compound & system & method & remark & activation barrier from the adsorbed reactant [eV] \\
\hline
the reaction Al(dmap)I* → AlI* + dmap* on Al/Ni-terminated NiAl(110) & dmap: 1-dimethylamino-2-propoxide & optB88-vdW//rev-vdW-DF2 & the same calculation in rev-vdW-DF2 missed its lab check & 1.67 \\
surface decomposition of SiF$_3$* to SiF$_2$* + F* on the Si termination of tetragonal-phase MoSi$_2$(112) & - & RPBE//rev-vdW-DF2 & - & 0.65 \\